Simulation summary

## Cu₃SeS [Ama2]
DFT-r2SCAN results
first-neighbor distance r(Cu–S): 2.19 Å
first-neighbor distance r(Cu–Se): 2.38 Å

## ordered SrGe₀.₅Si₀.₅ [P2₁/m]
DFT-r2SCAN results
first-neighbor distance r(Ge–Si): 2.56 Å
first-neighbor distance r(Sr–Si): 3.26 Å

## Li₂PdSb [F4̄3m]
DFT-r2SCAN results
d_NN(Li–Li): 2.75 Å
first-neighbor distance r(Li–Pd): 2.75 Å
first-neighbor distance r(Li–Sb): 2.75 Å

## Sr₂BiNbO₆ [Pn3̄]
DFT-r2SCAN results
first-neighbor distance r(Nb–O): 1.99 Å
first-neighbor distance r(Bi–O): 2.33 Å
first-neighbor distance r(Sr–O): 2.50 Å

## Ti₃ON₃ [I4̄3m]
DFT-r2SCAN results
first-neighbor distance r(Ti–O): 1.93 Å
first-neighbor distance r(Ti–N): 2.04 Å

## Nb₂Cr₄Si₅ [Ibam]
DFT-r2SCAN results
first-neighbor distance r(Cr–Si): 2.34 Å
d_NN(Si–Si): 2.34 Å
first-neighbor distance r(Nb–Si): 2.57 Å

## YNi₄Zn [Cmmm]
DFT-r2SCAN results
d_NN(Ni–Ni): 2.42 Å
first-neighbor distance r(Ni–Zn): 2.45 Å
first-neighbor distance r(Y–Ni): 2.75 Å

## Ba2Pt6BP [R-3m]
DFT-r2SCAN results
first-neighbor distance r(Pt–B): 2.24 Å
first-neighbor distance r(Pt–P): 2.44 Å
first-neighbor distance r(Ba–Pt): 3.30 Å

## YPtP [P6₃/mmc]
DFT-r2SCAN results
first-neighbor distance r(Pt–P): 2.37 Å
first-neighbor distance r(Y–Pt): 3.07 Å

## Ba₃Pd₂Au₃ [Cmcm]
DFT-r2SCAN results
first-neighbor distance r(Pd–Au): 2.73 Å
first-neighbor distance r(Ba–Pd): 3.31 Å

## KBr₂F₈ [C2/m]
r2SCAN+rVV10 results
first-neighbor distance r(Br–F): 1.85 Å
first-neighbor distance r(K–F): 2.63 Å

## Na3CrPu2Se6 [C2/m]
DFT-r2SCAN results
first-neighbor distance r(Cr–Se): 2.63 Å
first-neighbor distance r(Pu–Se): 2.90 Å
first-neighbor distance r(Na–Se): 2.95 Å

## Sr2CaSn6 [C2/m]
DFT-r2SCAN results
d_NN(Sn–Sn): 2.91 Å
first-neighbor distance r(Ca–Sn): 3.17 Å
first-neighbor distance r(Sr–Sn): 3.52 Å

## Cs₃TlAu₆S₅ [P31m]
r2SCAN+rVV10 results
first-neighbor distance r(Au–S): 2.31 Å
first-neighbor distance r(Tl–S): 3.01 Å
first-neighbor distance r(Cs–S): 3.48 Å

## Ca₈Pd₂Ag [Cm]
DFT-r2SCAN results
first-neighbor distance r(Ca–Pd): 2.95 Å
first-neighbor distance r(Ca–Ag): 3.17 Å

## LaAu₅ [P6/mmm]
DFT-r2SCAN results
d_NN(Au–Au): 2.78 Å
first-neighbor distance r(La–Au): 3.21 Å